the gas-phase dissociation GaMe2(SiCl3)⁺ → GaMe(SiCl3) + CH3⁺ by ωB97M-V//ωB97X-D3(BJ) (remark: not checked against measurements) => reaction energy for dissociation at 0 K 4.40 eV
the gas-phase dissociation Bi(SH)3⁺ → Bi(SH)2 + SH⁺ by ωB97M-V//ωB97X-D3(BJ) (remark: not checked against measurements) => reaction energy for dissociation at 0 K 4.10 eV